Computed values

We ran HSEsol on Cs2W3O9(TeO3) [P63] (remark: of the electrons alone, at long wavelengths) and found that its refractive index n is 1.98 and its double refraction is 0.129.

We ran optB86b-vdW on Pb3Bi(PO4)3 [Cc, no. 9] and found that its cell parameter a is 10.413 Å, its b-axis length is 14.690 Å, its c is 9.010 Å and its β is 125.18 deg.